First-principles data

amorphous InGaZnO4 (cooled at 270 K/ps), O atom (neighbours Ga at 1.88 Å (which has 4 O), In at 2.18 Å (6 O), In at 2.26 Å (5 O), In at 2.29 Å (5 O); 2.72 Å from the defect) at an O vacancy (charge 0; the missing O was bonded to 2 In and 2 Zn; nearest metals Zn at 1.5 Å, Zn at 1.9 Å, In at 1.9 Å, In at 2.4 Å and Ga at 3.5 Å) | LAK with a full core hole on r2SCAN geometries (remark: such values missed their lab check; a learned potential made the glass) | O K-edge absorption onset shift relative to the same atom without the defect: -0.44 eV | O K-edge NEXAFS centroid shift referenced to the same atom without the defect: -0.07 eV